## monoclinic K$_{2}$HgBr$_{3}$Cl (No. 8)
r2SCAN meta-GGA results
remark: without LO-TO splitting
ω$_{max}$(Γ): 246 1/cm